DFT results

When HfWRu (F-43m) is calculated with r²SCAN, the volume is 19 Å³ per atom. When Y2O3 (P63/mmc) is calculated with DD-r2SCANH with spin-orbit coupling, the calculated band gap is 6.0 eV. Experiment gives Y2O3 (Ia-3) a band gap of 5.6 eV (approximate). We ran r2SCAN+U+rVV10 on Mn2WO7 (Immm) and found that its formation energy is -1.8 eV per atom. When hafnium(IV) carbonate (P21/c) is calculated with r2SCAN+rVV10, the magnetic moment is 0.0 μB per atom. When TcCo2B (Cmcm) (double counting: fixed, bands: pbesol, kelvin: 600) is calculated with PBEsol+DMFT at 600 K with a fixed double counting, the magnetic ions' share of the states at the poorer edge of the gap by DMFT, taken as 0 if there is no gap or a wide band sets it is 0.00 %. When Cr7N (C2/m) is calculated with r²SCAN, the volume is 12 Å³ per atom. When BaCu5As3 (Cmcm) is calculated with r²SCAN, the density is 7.29 g/cm³, the energy above competing phases is 8 meV/atom, the cohesive energy is 3.71 eV/atom and the states at Fermi level is 0.36 per eV per atom. When AlC3N5 (Pnma) is calculated with r2SCAN+rVV10, the volume is 10 Å³ per atom.